Calculated properties

According to DFT (r2SCAN), Sr6CdHf(BO3)6 [R-3] has an electric field gradient Vzz at Sr of 6.20 ×10²¹ V/m², a strontium electric field gradient (EFG) asymmetry parameter of 0.96, an absolute value of the nuclear quadrupole coupling constant of strontium of 45.7 MHz, a highest zero-field quadrupole resonance frequency of the Sr nuclei of 7.02 MHz, an electric field gradient Vzz at Cd of -2.86 ×10²¹ V/m² and a cadmium electric field gradient (EFG) asymmetry parameter of 0.00.
According to DFT (r2SCAN), YLiSiO4 [P21/c] has an electric field gradient Vzz at Li of -0.21 ×10²¹ V/m², a lithium electric field gradient (EFG) asymmetry parameter of 0.15, an absolute value of the nuclear quadrupole coupling constant of lithium of 0.200 MHz, a highest zero-field quadrupole resonance frequency of the Li nuclei of 0.100 MHz, an electric field gradient Vzz at Y of 3.64 ×10²¹ V/m² and an yttrium electric field gradient (EFG) asymmetry parameter of 0.99.
At the DFT (r2SCAN) level, the Y-Pt-Al compound Y2PtAl [P21/m] shows an electric field gradient Vzz at Al of 2.70 ×10²¹ V/m², an aluminum electric field gradient (EFG) asymmetry parameter of 0.21, an absolute value of the nuclear quadrupole coupling constant of aluminum of 9.59 MHz and a highest zero-field quadrupole resonance frequency of the Al nuclei of 2.85 MHz.
According to DFT (r2SCAN), LaPd5P [P4/mmm] has an electric field gradient Vzz at La of -4.53 ×10²¹ V/m², a lanthanum electric field gradient (EFG) asymmetry parameter of 0.00, an absolute value of the nuclear quadrupole coupling constant of lanthanum of 22.5 MHz, a highest zero-field quadrupole resonance frequency of the La nuclei of 4.83 MHz, an electric field gradient Vzz at P of 2.10 ×10²¹ V/m² and a phosphorus electric field gradient (EFG) asymmetry parameter of 0.00.
According to DFT (r2SCAN), the Tb-Ti-Ga compound TbTi2Ga4 [I4/mmm] has an electric field gradient Vzz at Ti of -2.36 ×10²¹ V/m², a titanium electric field gradient (EFG) asymmetry parameter of 0.00, an absolute value of the nuclear quadrupole coupling constant of titanium of 14.1 MHz, a highest zero-field quadrupole resonance frequency of the Ti nuclei of 3.03 MHz, an electric field gradient Vzz at Ga of -6.36 ×10²¹ V/m² and a gallium electric field gradient (EFG) asymmetry parameter of 0.40.
At the DFT (r2SCAN) level, NiPtP [P21/m] shows an electric field gradient Vzz at Ni of -2.26 ×10²¹ V/m², a nickel electric field gradient (EFG) asymmetry parameter of 0.96, an absolute value of the nuclear quadrupole coupling constant of nickel of 8.87 MHz, a highest zero-field quadrupole resonance frequency of the Ni nuclei of 5.07 MHz, an electric field gradient Vzz at P of -1.28 ×10²¹ V/m² and a phosphorus electric field gradient (EFG) asymmetry parameter of 0.33.
At the DFT (r2SCAN) level, Y2Mg2Co [C2/c] shows an electric field gradient Vzz at Co of -4.00 ×10²¹ V/m², a cobalt electric field gradient (EFG) asymmetry parameter of 0.69, an absolute value of the nuclear quadrupole coupling constant of cobalt of 40.6 MHz and a highest zero-field quadrupole resonance frequency of the Co nuclei of 8.25 MHz.
According to DFT (r2SCAN), copper zinc oxide (Cu2ZnO4) [Pbcm] has an electric field gradient Vzz at Cu of -12.9 ×10²¹ V/m², a copper electric field gradient (EFG) asymmetry parameter of 0.08, an absolute value of the nuclear quadrupole coupling constant of copper of 68.8 MHz, a highest zero-field quadrupole resonance frequency of the Cu nuclei of 34.4 MHz, an electric field gradient Vzz at Zn of -3.52 ×10²¹ V/m² and a zinc electric field gradient (EFG) asymmetry parameter of 0.94.
According to r2SCAN+U, gallium chromium vanadium oxide (GaCrVO6) [P42nm] has an electric field gradient Vzz at Ga of -1.05 ×10²¹ V/m², a gallium electric field gradient (EFG) asymmetry parameter of 0.80, an absolute value of the nuclear quadrupole coupling constant of gallium of 4.34 MHz, a highest zero-field quadrupole resonance frequency of the Ga nuclei of 2.39 MHz, an electric field gradient Vzz at Cr of -6.47 ×10²¹ V/m² and a chromium electric field gradient (EFG) asymmetry parameter of 0.84.
According to r2SCAN+U+rVV10, VOBrCl [C2] has an electric field gradient Vzz at V of -3.99 ×10²¹ V/m², a vanadium electric field gradient (EFG) asymmetry parameter of 0.03, an absolute value of the nuclear quadrupole coupling constant of vanadium of 5.02 MHz, a highest zero-field quadrupole resonance frequency of the V nuclei of 1.08 MHz, an electric field gradient Vzz at O of -1.29 ×10²¹ V/m² and an oxygen electric field gradient (EFG) asymmetry parameter of 0.16.
At the r2SCAN+rVV10 level, rubidium aluminum arsenide (Rb3AlAs2) [Ibam] shows an electric field gradient Vzz at Al of -0.23 ×10²¹ V/m², an aluminum electric field gradient (EFG) asymmetry parameter of 0.85, an absolute value of the nuclear quadrupole coupling constant of aluminum of 0.803 MHz, a highest zero-field quadrupole resonance frequency of the Al nuclei of 0.217 MHz, an electric field gradient Vzz at As of -9.94 ×10²¹ V/m² and an arsenic electric field gradient (EFG) asymmetry parameter of 0.08.
At the DFT (r2SCAN) level, the Sr-Mg-Pt-Ag compound SrMgPtAg [R3m] shows an electric field gradient Vzz at Sr of -5.34 ×10²¹ V/m², a strontium electric field gradient (EFG) asymmetry parameter of 0.00, an absolute value of the nuclear quadrupole coupling constant of strontium of 39.4 MHz, a highest zero-field quadrupole resonance frequency of the Sr nuclei of 6.56 MHz, an electric field gradient Vzz at Mg of 2.67 ×10²¹ V/m² and a magnesium electric field gradient (EFG) asymmetry parameter of 0.00.
At the DFT (r2SCAN) level, Co6Ge2Si [Amm2] shows an electric field gradient Vzz at Ge of 10.9 ×10²¹ V/m², a germanium electric field gradient (EFG) asymmetry parameter of 0.53, an absolute value of the nuclear quadrupole coupling constant of germanium of 51.7 MHz, a highest zero-field quadrupole resonance frequency of the Ge nuclei of 8.41 MHz, an electric field gradient Vzz at Si of 2.92 ×10²¹ V/m² and a silicon electric field gradient (EFG) asymmetry parameter of 0.14.
At the DFT (r2SCAN) level, the Zr-Zn compound Zr2Zn3 [Fdd2] shows an electric field gradient Vzz at Zr of 1.56 ×10²¹ V/m², a zirconium electric field gradient (EFG) asymmetry parameter of 0.41, an absolute value of the nuclear quadrupole coupling constant of zirconium of 6.63 MHz and a highest zero-field quadrupole resonance frequency of the Zr nuclei of 1.93 MHz.
According to DFT (r2SCAN), BaAl2P4O14 [P-1] has an electric field gradient Vzz at Ba of 15.3 ×10²¹ V/m², a barium electric field gradient (EFG) asymmetry parameter of 0.68, an absolute value of the nuclear quadrupole coupling constant of barium of 87.1 MHz, a highest zero-field quadrupole resonance frequency of the Ba nuclei of 46.8 MHz, an electric field gradient Vzz at Al of -0.36 ×10²¹ V/m² and an aluminum electric field gradient (EFG) asymmetry parameter of 0.23.
At the DFT (r2SCAN) level, lanthanum rhodium silicide (La4Rh3Si) [Pmm2] shows an electric field gradient Vzz at Si of -1.39 ×10²¹ V/m² and a silicon electric field gradient (EFG) asymmetry parameter of 0.15.
According to DFT (r2SCAN), Rb2Zn(H2P2O7)2·2H2O [P-1] has an electric field gradient Vzz at Rb of -3.33 ×10²¹ V/m², a rubidium electric field gradient (EFG) asymmetry parameter of 0.26, an absolute value of the nuclear quadrupole coupling constant of rubidium of 10.8 MHz, a highest zero-field quadrupole resonance frequency of the Rb nuclei of 5.44 MHz, an electric field gradient Vzz at Zn of -0.62 ×10²¹ V/m² and a zinc electric field gradient (EFG) asymmetry parameter of 0.93.
At the DFT (r2SCAN) level, the Sr-Zn-Ga-Al compound Sr2ZnGa4Al3 [P-4m2] shows an electric field gradient Vzz at Sr of 1.98 ×10²¹ V/m², a strontium electric field gradient (EFG) asymmetry parameter of 0.28, an absolute value of the nuclear quadrupole coupling constant of strontium of 14.6 MHz, a highest zero-field quadrupole resonance frequency of the Sr nuclei of 2.42 MHz, an electric field gradient Vzz at Zn of -2.97 ×10²¹ V/m² and a zinc electric field gradient (EFG) asymmetry parameter of 0.00.
At the DFT (r2SCAN) level, YTiIr2Al [I-4m2] shows an electric field gradient Vzz at Al of 0.36 ×10²¹ V/m², an aluminum electric field gradient (EFG) asymmetry parameter of 0.00, an absolute value of the nuclear quadrupole coupling constant of aluminum of 1.28 MHz and a highest zero-field quadrupole resonance frequency of the Al nuclei of 0.383 MHz.
At the DFT (r2SCAN) level, the Gd-Ir-Cd compound Gd4IrCd [F-43m] shows an electric field gradient Vzz at Cd of -2.04 ×10²¹ V/m² and a cadmium electric field gradient (EFG) asymmetry parameter of 0.65.
According to r2SCAN+rVV10, Y3In3HfTe8 [R-3m] has an electric field gradient Vzz at Hf of -5.80 ×10²¹ V/m², a hafnium electric field gradient (EFG) asymmetry parameter of 0.00, an absolute value of the nuclear quadrupole coupling constant of hafnium of 472 MHz and a highest zero-field quadrupole resonance frequency of the Hf nuclei of 101 MHz.
At the DFT (r2SCAN) level, niobium hydride (Nb5H4) [I4/m] shows an electric field gradient Vzz at H of -0.46 ×10²¹ V/m², a hydrogen electric field gradient (EFG) asymmetry parameter of 0.08, an absolute value of the nuclear quadrupole coupling constant of hydrogen of 0.032 MHz and a highest zero-field quadrupole resonance frequency of the H nuclei of 0.024 MHz.
At the r2SCAN+rVV10 level, C8H18F6O6P2S2 [R-3m] shows an electric field gradient Vzz at P of 4.72 ×10²¹ V/m², a phosphorus electric field gradient (EFG) asymmetry parameter of 0.00, an electric field gradient Vzz at O of 11.8 ×10²¹ V/m², an oxygen electric field gradient (EFG) asymmetry parameter of 0.35, an absolute value of the nuclear quadrupole coupling constant of oxygen of 7.28 MHz and a highest zero-field quadrupole resonance frequency of the O nuclei of 2.13 MHz.
At the DFT (r2SCAN) level, the Ca-Y-Mg compound Ca2Y3Mg2 [Cmmm] shows an electric field gradient Vzz at Ca of 0.68 ×10²¹ V/m², a calcium electric field gradient (EFG) asymmetry parameter of 0.19, an absolute value of the nuclear quadrupole coupling constant of calcium of 0.668 MHz, a highest zero-field quadrupole resonance frequency of the Ca nuclei of 0.143 MHz, an electric field gradient Vzz at Mg of 0.20 ×10²¹ V/m² and a magnesium electric field gradient (EFG) asymmetry parameter of 0.42.